{"formula": "TaWSi2C4", "sg": "P3m1", "case": "P substituting for C (next to 3 Si and 1 Ta), 1 in 16", "xc": "DFT (PBE)", "N(E) within ~0.4 eV of EF [states/eV per atom]": 0.323}
{"formula": "tetragonal ordered ZnTe0.5Se0.5", "sg": "P-4m2, No. 115", "xc": "MACE-MPA-0 (machine-learned potential)", "largest normal-mode wavenumber at the simulation cell's Brillouin-zone center [cm^-1]": 181.0, "mixing enthalpy with respect to F-43m ZnTe and F-43m ZnSe [meV per atom]": 27.37}
{"formula": "Hf2S2SeTe", "sg": "P3m1", "case": "Sc substituting for Hf (3-fold site), 25% Sc", "xc": "r2SCAN+rVV10", "remark": "doubtful: the average over energy may be far from the value at the Fermi level itself, and can even change the other way", "N(E) within ~0.4 eV of EF [states/eV per atom]": 0.133}
{"formula": "orthorhombic PdPtFe2(110) surface", "sg": "Pmmm, No. 47", "case": "8.7 Å film", "xc": "DFT (PBE)", "remark": "doubtful: it includes the strain energy of another functional's geometry", "surface energy σ [J m⁻²]": 1.70}